Compound & Symmetry & Case & Theory & Remark & Pair association energy (negative favors association) [eV] \\
\hline
MoCr$_{7}$Ta$_{4}$ & Cmm2, orthorhombic & two solute atoms near each other & HSE06 & doubtful: it includes the strain energy of another functional's geometry & -0.033 \\
Al$_{7}$SiP$_{6}$As$_{2}$ & Imm2, orthorhombic & far configuration & r2SCAN & doubtful: the reference from which the result counts may be unsound & 0.057 \\
In$_{7}$YP$_{8}$ & P4/mmm, tetragonal & far configuration & PBEsol & doubtful & 0.013 \\
W$_{8}$Ge$_{2}$GaSi$_{13}$ & Cm, monoclinic & pair in the middle configuration & r2SCAN & doubtful: the reference from which the result counts may be unsound & 0.259 \\
YSb$_{7}$ & Cm, monoclinic & pair in the middle configuration & HSE06 & doubtful: it includes the strain energy of another functional's geometry & -0.442 \\
Zr4Ti7VMo4 & I4/mmm & middle pair & MACE-MPA-0 (machine-learned potential) & doubtful & 0.016 \\
AuSi7C8 & Cm & far pair & HSE06 & doubtful: it includes the strain energy of another functional's geometry & -1.492 \\
Sr3Ca15Bi2Te16 & C2/m & middle pair & HSE06 & doubtful: it includes the strain energy of another functional's geometry & -0.256 \\
Y9Sn3PTe5 & C2 & far pair & PBEsol & doubtful: the reference from which the result counts may be unsound & 0.023 \\
RuSi$_{7}$Ge$_{8}$ & Cm, monoclinic & two solute atoms near each other & r2SCAN & doubtful & 0.225 \\
Al$_{19}$MgMo$_{4}$ & P1, triclinic & pair in the middle configuration & PBEsol & doubtful: the reference from which the result counts may be unsound & 0.185 \\
Sn$_{2}$WTi$_{7}$C$_{4}$P$_{2}$ & Aem2, orthorhombic & far configuration & HSE06 & doubtful: it includes the strain energy of another functional's geometry & 0.235 \\
Hf$_{7}$SrC$_{8}$ & P4/mmm, tetragonal & far configuration & r2SCAN & doubtful & 0.354 \\
CoAl$_{13}$Nb$_{12}$ & P2/m, monoclinic & far configuration & HSEsol & doubtful: it includes the strain energy of another functional's geometry & 0.255 \\
Sn$_{3}$TiSAsSe$_{6}$ & Cm, monoclinic & two solute atoms near each other & BEEF-vdW & doubtful: it includes the strain energy of another functional's geometry & -1.051 \\
Ag$_{3}$ScAs$_{2}$O$_{7}$N & Cm, monoclinic & far configuration & PBEsol & doubtful: the reference from which the result counts may be unsound & -0.716 \\
Co$_{7}$CrTa$_{4}$ & Cm, monoclinic & two solute atoms near each other & PET-OMat-S (machine-learned potential) & - & -0.050 \\
Na6P2SbSe7 & Cm & middle pair & HSE12s & doubtful: it includes the strain energy of another functional's geometry & -0.501 \\
Sn$_{5}$Au$_{3}$Ni$_{3}$La$_{3}$Sb & P2, monoclinic & far configuration & HSE06 & doubtful: it includes the strain energy of another functional's geometry & 0.040 \\
Sc$_{8}$S$_{4}$AsSe$_{7}$ & C2, monoclinic & two solute atoms near each other & SevenNet-l3i5 (machine-learned potential) & - & -0.473 \\
Zn$_{3}$Hg$_{6}$TeS$_{5}$Se$_{3}$ & Cm, monoclinic & far configuration & HSE06 & doubtful: the reference from which the result counts may be unsound & -0.161 \\
TaZr$_{5}$AsN$_{5}$ & P1, triclinic & pair in the middle configuration & r2SCAN+SOC & doubtful: it includes the strain energy of another functional's geometry & -1.129 \\
Sn$_{2}$Hf$_{2}$Ge$_{4}$SO$_{15}$ & Cm, monoclinic & far configuration & PBEsol & - & -0.549 \\
AgNi$_{7}$B$_{4}$ & Amm2, orthorhombic & far configuration & HSE12s & doubtful: it includes the strain energy of another functional's geometry & -0.327 \\
V$_{7}$SiAl$_{4}$C$_{4}$ & C2/m, monoclinic & two solute atoms near each other & SOGGA11 & doubtful: it includes the strain energy of another functional's geometry & -0.079 \\
GaInSc$_{4}$ON$_{5}$ & Cm, monoclinic & far configuration & mBEEF & doubtful: it includes the strain energy of another functional's geometry & 0.151 \\
TaSc$_{10}$Ge$_{5}$ & Amm2, orthorhombic & far configuration & PET-MAD-S 1.6 (machine-learned potential) & - & 0.208 \\
Pd$_{4}$Pt$_{5}$FeMg$_{4}$ & Cm, monoclinic & pair in the middle configuration & PET-OMat-S (machine-learned potential) & - & 1.012 \\
Bi$_{2}$Rh$_{7}$NiMg$_{10}$ & Imm2, orthorhombic & pair in the middle configuration & r2SCAN-L & doubtful: it includes the strain energy of another functional's geometry & -0.015 \\
Sc$_{6}$YSe$_{7}$S & P$\bar{4}$m2, tetragonal & pair in the middle configuration & HISS & doubtful: it includes the strain energy of another functional's geometry & 0.509 \\
Pt$_{7}$MoN$_{16}$ & P1, triclinic & two solute atoms near each other & r2SCAN+D3(BJ) & doubtful & -0.415 \\
Pd$_{8}$Te$_{7}$Cl & Cm, monoclinic & two solute atoms near each other & HSE06 & doubtful: it includes the strain energy of another functional's geometry & -0.175 \\